Q: What does r²SCAN+rVV10 give for InSbSe3 [P21/m, No. 11]?
A: The volume is 26.6 Å³/atom.

Task: estimate the DFT-r2SCAN result for 3R-tungsten disulphide.
Answer: electronic permittivity by r2SCAN 10.61
Experimentally, it has an electronic permittivity of 6.8 (3R, along c, 77 K, derived from reflectance at 0.83 um, liquid-nitrogen temperature).

Task: estimate the r²SCANh result for the potassium copper vanadium oxide K2CuV2O8 [P21, No. 4].
Answer: formation energy -1.94 eV/atom

Q: What does DFT-HSE06 give for Ga2SiO5 [Pnnm]?
A: The calculated band gap is 5.41 eV.

Q: What does DFT-r2SCAN give for the indium aluminum chloride InAl2Cl7 [C2, No. 5]?
A: The volume is 30.6 Å³/atom.

Task: estimate the DFT-r2SCAN result for a (100)-oriented cubic dizirconium carbide surface [Fd-3m, No. 227].
Answer: work function 3.52 eV

Q: What does r²SCAN+D4 give for Hf2N3H2 [P63/mmc, No. 194] (remark: the magnetic order is undecided)?
A: The net magnetic moment is 0.08 μB/atom.

Task: estimate the DFT-HSE06 result for the strontium nickel oxide SrNiO2 [C2/c, No. 15].
Answer: calculated band gap 3.74 eV

Q: What does DFT-r2SCAN give for Hf2N2Te [P42/mmc, No. 131]?
A: The density is 8.89 g/cm³ and the cohesive energy is 6.54 eV/atom.

Task: estimate the DFT-r2SCAN result for a (221)-oriented Ac2MgGeO6 surface [Cmc21, No. 36] (remark: may be polar).
Answer: surface energy 0.92 J/m2

Q: What does r²SCAN+U give for BaSr11Fe8O24 [C2/m]?
A: The largest atomic moment is 3.73 μB, the magnetisation is 0.00 T and the lead of parallel spins over the best other order is -198 meV per magnetic atom.

Task: estimate the DFT-r2SCAN result for Mg3W2O10 [Pbcn].
Answer: volume 11.2 Å³/atom